Within r2SCAN molecular dynamics, the recoil ejection of F from the surface of bare buckled-dimer Ge(100)-p(2×2) + F (1.6 nm⁻²) (kick along the outward normal to the F atom, which has 1 F-Ge bond to the surface and is outermost, 1.28 nm² cell at 0 K, one trajectory after a recoil of 5.173 eV) is found to have a force pulling the F back (at 7.8 fs) of 3.14 eV/Å, a force pulling the F back (at 17.3 fs) of 2.25 eV/Å, a force pulling the F back (at 27.1 fs) of 1.30 eV/Å, a force pulling the F back (at 41.23 fs) of 0.63 eV/Å and a force pulling the F back (at 57.56 fs) of 0.34 eV/Å.